Task: estimate the r²SCAN+rVV10 result for cesium hexafluoroaurate (R-3).
Answer: net spin moment 0.00 Bohr magnetons per atom

Q: What does r²SCAN+rVV10 give for SrB2H6 (R3m)?
A: The ρ is 2.09 g cm⁻³, the ΔE vs. competing phases is 26 meV per atom and the cohesive energy is 3.59 eV atom⁻¹.

Q: What does DFT (r2SCAN) give for ZrTiNi (Imma)?
A: The enthalpy of formation is -0.26 eV atom⁻¹.

Task: estimate the a calculation of masses (PBEsol's bands fitted to HSE06's, with spin-orbit coupling) result for LiBeSb (P6_3mc).
Answer: HSE06 Fermi surface complexity factor for electrons 8.0, HSE06 electron DOS mass 1.38 mₑ, HSE06 electron effective mass along the lightest direction 0.25 mₑ, HSE06 conduction-band effective mass in the heavy-mass direction 1.42 mₑ, HSE06 minimum direct CB1–CB2 splitting near the CBM 0.77 eV and assured n-type complexity factor calculated with the HSE06 hybrid functional 8.0